{"compound": "interstitially dissolved oxygen at the asymmetric 86° boundary between (8 -9 1 5) and (4 -3 -1 -15) facing planes in hcp ruthenium", "system": "stability rank 42 (of 143 sites, from the most stable down) by ML interatomic potential, 0.97 solute atoms per nm² of area", "method": "RPBE", "remark": "not checked against measurements", "segregation energy from its most stable site in bulk Ru (negative if bound) [eV]": -1.58}